First-principles data

## CaAl2O4 (Fd-3m)
HSE results
calculated lowest direct bandgap: 6.29 eV